First-principles data

| Compound | Space group | Method | Result |
|---|---|---|---|
| Cr2FeMn3O24P6 | P1 | r2SCAN+U | effective electron mass m*e (∥ [11−1]) 1.0 m_e; electron effective mass along a direction 2° from [1−11] 4.2 m_e; electron effective mass along a direction 2° from [1−1−1] 49 m_e |
| CuPSe3Tl | P21/c | r2SCAN | energy above the hull (EAH) 0.0 meV per atom; cohesion energy 3.14 eV/atom; crystallographic density Dx 5.78 g/cm3; heat of formation with spin-orbit effects included -0.290 eV/atom |
| ScTi2Zn3 | P4/mmm | r2SCAN | log-log slope of magnetic moment versus volume 1.70; bulk modulus 103 GPa |
| O9P3Sn | P312 | r2SCAN | n(O 2p) per atom summed over filled states 4.9; occupied O 2p band center relative to the valence band maximum -4.21 eV |
| KRb3Se6U2 | C2/m | HSE06 | calculated lowest direct bandgap 2.53 eV |
| PbSr3Te4 | Pmmm | r2SCAN+rVV10 shifted to the HSE06 gap | a-axis refractive index at 589 nm 3.01; refractive index along the b axis at 589 nm 4.02; refractive index along the c axis at 589 nm 2.96 |
| Bi7Ta3O18 | C2/m | r2SCAN | mean Bader basin volume V_Bader of Bi 18.7 Å³; mean Bader basin volume V_Bader of Ta 9.1 Å³; mean Bader basin volume V_Bader of O 13.9 Å³ |
| CuFr5Sb2 | R-3m | r2SCAN+rVV10 | size of the Sb NMR quadrupolar coupling CQ 1.75 MHz; highest NQR transition frequency for Sb 0.526 MHz |
| BiGaTe2 | R-3m | r2SCAN+rVV10 | enthalpy of formation -0.21 eV/atom |
| Co3CrSc2 | P63/mmc | r2SCAN | imaginary part of the dielectric constant due to interband transitions at 0.5 eV 76; imaginary part of the dielectric constant due to interband transitions at 0.75 eV 48; imaginary part of the dielectric constant due to interband transitions at 1 eV 44; imaginary part of the dielectric constant due to interband transitions at 1.25 eV 37; imaginary part of the dielectric constant due to interband transitions at 1.5 eV 30; imaginary part of the dielectric constant due to interband transitions at 2 eV 25 |
| Pd6SnTe | P4/mmm | r2SCAN | principal component of the electric field gradient at the tin site -2.43 ×10²¹ V/m²; EFG asymmetry (Sn) 0.00; principal component of the electric field gradient at the tellurium site 11.6 ×10²¹ V/m²; EFG asymmetry (Te) 0.00 |
| Ag2GdO4Pr | P-3m1 | r2SCAN | V/N 18.1 Å³/atom |